Simulation summary

Q: What does r2SCAN+rVV10 give for K3PaPu3Se8 in R-3m?
A: The hole mass (in the ab plane) is 42 m_e.

Task: estimate the r2SCAN+rVV10 result for Cs3La2ScSe6 in C2/m.
Answer: distance to the next valence band 0.00 eV

Task: estimate the r²SCAN result for Pd3Bi2S2 in I2_13.
Answer: interband ε2 (3 eV) 14 and interband ε2 (5 eV) 5.4

Task: estimate the r²SCAN result for BaSrTa2O7 in Immm.
Answer: electrons per atom (filled shells, Ba 5p) 5.9, band centre from the valence band top (filled shells, Ba 5p) -10.42 eV, electrons per atom (filled shells, Ta 5d) 2.4, band centre from the valence band top (filled shells, Ta 5d) -3.65 eV, electrons per atom (filled shells, O 2p) 5.0 and band centre from the valence band top (filled shells, O 2p) -2.22 eV

Q: What does r2SCAN+SOC give for Bi2Sb2Te3Se3 in R3m?
A: The valence spin splitting is 73 meV, the valence spin splitting coefficient α is 1.2 eV Å, the conduction spin splitting is 230 meV and the conduction spin splitting coefficient α is 3.0 eV Å.

Task: estimate the r²SCAN result for CaYbFeN2 in C2/m.
Answer: formation energy -0.98 eV/atom

Task: estimate the r2SCAN+rVV10 result for K3USn2Se6 in C2/m.
Answer: net magnetic moment 0.00 μB/atom

Q: What does r²SCAN give for Sc3BO6 in Cmc21?
A: The formation energy is -3.51 eV/atom.

Task: estimate the r²SCAN result for NbPd15Sn4 in P4/mmm.
Answer: absorption of a small sphere in water (400 to 700 nm) 12 μm²/μm³ and absorption of a small sphere in water (700 to 1350 nm) 2.6 μm²/μm³

Task: estimate the r²SCAN result for Sc2Co3Ga in P6_3/mmc.
Answer: magnetisation 0.50 T and spin polarisation at Fermi level -61 %

Q: What does r2SCAN+rVV10 give for TlAg2InSe4 in I-4?
A: The interband ε2 (0.5 eV) is 3.6, the interband ε2 (0.75 eV) is 3.6, the interband ε2 (1 eV) is 3.8, the interband ε2 (1.25 eV) is 4.7, the interband ε2 (1.5 eV) is 8.1 and the interband ε2 (2 eV) is 5.7.

Q: What does r²SCAN give for Ba2PdO4 in I4/mmm?
A: The reflectance (450 nm) is 13 %, the reflectance (550 nm) is 25 %, the reflectance (633 nm) is 35 % and the reflectance (650 nm) is 33 %.

Task: estimate the r2SCAN+rVV10 result for K2TmSbTe4 in P2/m.
Answer: electron mass (along b) 0.15 m_e, electron mass (at 3° from a) 0.29 m_e and electron mass (at 3° from the normal to the ab plane) 0.65 m_e

Q: What does r²SCAN give for Hf4Zr3 in P63/m?
A: The interband ε2 (0.5 eV) is 22, the interband ε2 (0.75 eV) is 45, the interband ε2 (1 eV) is 43, the interband ε2 (1.25 eV) is 32, the interband ε2 (1.5 eV) is 31 and the interband ε2 (2 eV) is 28.

Task: estimate the HSE06 result for Rb3Y2ScO6 in C2/m.
Answer: computed least direct gap 5.14 eV and computed band gap with spin-orbit coupling 5.03 eV

Q: What does r²SCAN give for Ca2Zn3 in Immm?
A: The interband ε2 (3 eV) is 4.3 and the interband ε2 (5 eV) is 4.7.

Q: What does r²SCAN give for CaAg4Sb2 in R-3m?
A: The resistivity times mean free path along worst axis is 55.0 ×10⁻¹⁶ Ω m².

Task: estimate the r²SCAN result for La4MgPd15 in P4/mmm.
Answer: volume 17.9 Å³/atom

Task: estimate the r2SCAN+U result for La4NiCo3O12 in P-1.
Answer: volume 11.5 Å³/atom

Q: What does r2SCAN+rVV10 give for magnesium molybdate (MgMoO4) in C2/c?
A: The hole density of states mass is 3.8 m_e, the effective density of valence states at 300 K is 1.8e+20 per cm³ and the distance to the next valence band is 0.25 eV.

Task: estimate the r²SCAN result for LaFeNi in Imma.
Answer: formation energy 0.00 eV/atom

Q: What does r²SCAN give for Nb5Bi in Cmmm?
A: The formation energy is 0.02 eV/atom.

Task: estimate the r²SCAN result for silicon dioxide (SiO2) in P-1.
Answer: mean Bader basin volume (Si) 2.7 Å³ and mean Bader basin volume (O) 18.2 Å³

Q: What does r²SCAN give for Ti5Ga2Si2 in Cmce?
A: The colour CIELAB (L*) is 77, the colour CIELAB (a*) is -1, the colour CIELAB (b*) is 3 and the colour CIELAB (C*) is 3.